{"formula": "NaBaCdBi", "sg": "#129", "xc": "DFT-PBEsol", "density ρ [g/cm3]": 6.204, "mean nearest-neighbour (NN) spacing [Å]": 3.447, "lattice constant a [Å]": 5.551, "unit-cell parameter c [Å]": 8.370, "mean Bi-site bond distance (CN = 8) [Å]": 3.457}
{"formula": "Cs₂MnF₂Cl₄", "sg": "#139", "xc": "WC", "remark": "doubtful", "directional harmonic mean hole mass ⟨1/mh*⟩⁻¹ [mₑ]": 1.477}
{"formula": "ordered Pb₂HgSe₁.₅Te₁.₅", "sg": "#8", "case": "1.5 GPa", "xc": "DFT-PBEsol", "lattice constant a [Å]": 14.08, "length of lattice vector b [Å]": 4.344, "unit-cell parameter c [Å]": 12.12, "density ρ [g/cm3]": 9.127, "mean nearest-neighbour (NN) spacing [Å]": 2.955, "mean Hg-site bond distance (CN = 6) [Å]": 2.938}
{"formula": "Ga₂ZrO₅", "sg": "#63", "xc": "SevenNet-l3i5 (machine-learned potential)", "bulk modulus B0 [GPa]": 135}
{"formula": "MnCo₂In", "sg": "#225", "xc": "OFR2", "electronic density of states near the Fermi level (within about 0.2 eV) [states/eV per atom]": 0.862, "average vF [10⁵ m/s]": 2.190, "spin polarization around the Fermi energy [%]": 11.50, "max. atomic spin moment ms [μ_B]": 3.025}
{"formula": "NiIn₄", "sg": "#229", "xc": "DFT-PBEsol", "heat of formation [eV atom⁻¹]": -0.03}
{"formula": "CrNi2In", "sg": "Pm-3m", "xc": "MACE-MPA-0 (machine-learned potential)", "bulk modulus B0 [GPa]": 131}
{"formula": "AgFe₂GaTe₄", "sg": "#5", "xc": "DFT-r2SCAN", "remark": "doubtful: it includes the strain energy of another functional's geometry", "ΔE vs. I4̄2m order [meV/atom]": -12.23}